YAl3N4 (space group Cm), lithium incorporated on the aluminum sublattice, an ordered alloy, on the 2a site with 4 N neighbours at a mean 1.95 Å by DD-RSH-CAM (remark: this charge state isn't settled) -> distance from the Li atom to its nearest neighbour, N (charge +2) 1.95 Å, displacement of the Li atom from the lattice site (charge +2) 0.77 Å, distance from the Li atom to its nearest neighbour, N (charge +1) 2.01 Å, displacement of the Li atom from the lattice site (charge +1) 0.55 Å, distance from the Li atom to its nearest neighbour, N (charge 0) 1.95 Å, displacement of the Li atom from the lattice site (charge 0) 0.47 Å
ordered Ga0.125Al0.875N (space group Cm), lithium incorporated on the aluminum sublattice, an ordered alloy, on the 2a site with 4 N neighbours at a mean 1.90 Å by DD-RSH-CAM -> distance from the Li atom to its nearest neighbour, N (charge +4) 1.88 Å, displacement of the Li atom from the lattice site (charge +4) 1.75 Å, distance from the Li atom to its nearest neighbour, N (charge +1) 1.85 Å, displacement of the Li atom from the lattice site (charge +1) 0.15 Å, distance from the Li atom to its nearest neighbour, N (charge 0) 1.88 Å, displacement of the Li atom from the lattice site (charge 0) 0.23 Å
wurtzite InN (space group P63mc), lithium incorporated on the indium sublattice by HSE06 -> distance from the Li atom to its nearest neighbour, N (charge +2) 1.90 Å, displacement of the Li atom from the lattice site (charge +2) 1.01 Å